When a vanadium-on-Ta substitution (17-fold site) in hexagonal Ta5Si3N in P6_3/mcm (V doping level: 10%) is calculated with PBEsol, the density of states within about 0.4 eV of the Fermi energy is 0.415 states/eV per atom.
We ran HSE06 on the (110) cubic IrRhZnSi surface in F-43m (slab thickness = 8.4 Å) and found that its density of states within about 0.2 eV of the Fermi energy is 0.341 states/eV per atom.